Simulation summary

compound & space group & case & theory & result & experiment \\
\hline
MnWF₅ (manganese tungsten fluoride) & Cm & - & r2SCAN+U & energy of formation -2.61 eV/atom & - \\
Cu2MnGeS4 & Pmn21 & - & r²SCAN & volume 19.0 Å³/atom & - \\
Tl₂HfI₆ (thallium hafnium iodide) & Fm-3m & - & PBE & volume 43.1 Å³/atom & - \\
CdPbBi₂ intermetallic & P-6m2 & - & PBEsol & energy of formation 0.11 eV/atom & - \\
P₈S₁₉ & R3 & - & r2SCAN+D4 & energy above competing phases 173 meV/atom & - \\
RaSrTh₂O₆ (radium strontium thorium oxide) & P2₁/m & - & r²SCAN & theoretical band gap 4.29 eV & - \\
Fe3CrO6 & C2 & - & r2SCAN+U & energy of formation -1.83 eV/atom & - \\
hexagonal Mg₂Ni & - & - & r²SCAN & density 3.55 g/cm³; energy above competing phases -32 meV/atom; cohesive energy 2.81 eV/atom; states at Fermi level 0.47 per eV per atom & density = 3.46 g/cm³ (Mg2Ni type) \\
HfTiN2Cl2 & Pmm2 & - & r2SCAN+rVV10 & energy of formation -1.99 eV/atom & - \\
VOs3 & Pm-3m & - & PBE & theoretical band gap 0.00 eV & - \\
Fe2O(PO4) & I41md & element: Fe & PBEsol+U+V & mean U by linear response 6.94 eV; mean V to the ligands by linear response 1.15 eV; d share of the valence-band top by PBEsol+U+V 33 % & - \\
NiFeO(PO₄) & Pnma & - & r²SCAN & energy of formation -1.93 eV/atom & - \\